DFT results

## adsorbed cyclo[C(CH2)CHCHCHCH] on Al-terminated ZrAl3(110) in the D0₂₃ structure
detailed balance with unit sticking on RPBE//rev-vdW-DF2 results
remark: the same calculation in rev-vdW-DF2 missed its lab check on binding energies
log10 of the thermal desorption rate constant k_des in s⁻¹ at 200 °C: 7.0
log10 of the thermal desorption rate constant k_des in s⁻¹ at 300 °C: 8.7
log10 of the thermal desorption rate constant k_des in s⁻¹ at 400 °C: 9.9

## EtCpH on Rh(100), EtCpH: 1-ethylcyclopentadiene
detailed balance with unit sticking on RPBE//rev-vdW-DF2 results
remark: the same calculation in rev-vdW-DF2 missed its lab check on binding energies
log10 of the thermal desorption rate constant k_des in s⁻¹ at 200 °C: 10.3
log10 of the thermal desorption rate constant k_des in s⁻¹ at 300 °C: 11.7
log10 of the thermal desorption rate constant k_des in s⁻¹ at 400 °C: 12.7